Computed values

rhombohedral lanthanum aluminum oxide (#167), silicon substituting for aluminum, defect formation energy minimized over growth conditions
functional: r2SCAN with HSE06 band edges
remark: further charges may be stable
formation energy (E_F = E_g/2): -0.30 eV

hexagonal trirubidium antimonide (#194), strontium substituting for rubidium, 2b site (0, 0, 0.25), under growth conditions most favorable to the defect
functional: r2SCAN+rVV10 with HSE06 band edges
formation energy (E_F = E_g/2): -0.05 eV

CaGa2S4 (Fddd), Ca vacancy, site 8b at 0.12 0.12 0.62, in the growth that favours it most
functional: r2SCAN with HSE06 band edges
remark: further charges may be stable
formation energy (E_F = E_g/2): 0.36 eV

rhombohedral Al4C3 (R-3m), Ga on Al's site, site 6c at 0 0 0.29, in the growth that favours it most
functional: r2SCAN with HSE06 band edges
formation energy (E_F = E_g/2): 0.85 eV

Cd₇MgO₈ (#156), magnesium interstitial, defect formation energy minimized over growth conditions
functional: r2SCAN with HSE06 band edges
remark: further charges may be stable
formation energy (E_F = E_g/2): -0.89 eV

keutschite (Cu₂AgAsS₄), nitrogen substituting for sulfur, defect formation energy minimized over growth conditions
functional: r2SCAN with HSE06 band edges
formation energy (E_F = E_g/2): 3.07 eV

Ti₂PbO₆ (#12), oxygen interstitial, assuming phase equilibrium with the bulk decomposition products
functional: r2SCAN with HSE06 band edges
formation energy (E_F = E_g/2): 0.85 eV

Ti₃WP₆O₂₄ (#146), vacant titanium site, 3a site, fractional coordinates 0, 0, 0.22, growth limit where the defect forms most readily
functional: r2SCAN with HSE06 band edges
remark: further charges may be stable
formation energy (E_F = E_g/2): 9.26 eV

Cu2ZnGeTe3S (Cm), F on Te's site, site 2a at 0.61 0 0.2, in the growth that favours it most
functional: r2SCAN+rVV10 with HSE06 band edges
formation energy (E_F = E_g/2): 1.49 eV

OsSbSe (#14), vacant antimony site, defect formation energy minimized over growth conditions
functional: r2SCAN with HSE06 band edges
formation energy (E_F = E_g/2): 3.46 eV

Ba4Zr3O10 (I4/mmm), F on O's site, site 4e at 0 0 0.21, in the growth that favours it most
functional: r2SCAN with HSE06 band edges
remark: further charges may be stable
formation energy (E_F = E_g/2): -1.31 eV

Ti₃Ba₄O₁₀ (#42), fluorine substituting for oxygen, growth environment most conducive to this defect, lattice site 8c (0, 0.2, 0.52)
functional: r2SCAN with HSE06 band edges
formation energy (E_F = E_g/2): -1.53 eV

InY₃O₆ (#148), tin substituting for indium, 3a site, fractional coordinates 0, 0, 0, growth limit where the defect forms most readily
functional: r2SCAN with HSE06 band edges
formation energy (E_F = E_g/2): -0.54 eV

Cu2BeSiS4 (I-42m), interstitial H, in the growth that favours it most
functional: r2SCAN with HSE06 band edges
formation energy (E_F = E_g/2): 1.88 eV

orthorhombic ZnSb (Pbca), Ge on Sb's site, in the growth that favours it most
functional: r2SCAN with HSE06 band edges
formation energy (E_F = E_g/2): 0.18 eV

PtFeTi₂Sb₂ (#122), interstitial hydrogen atom, defect formation energy minimized over growth conditions
functional: r2SCAN with HSE06 band edges
formation energy (E_F = E_g/2): 1.28 eV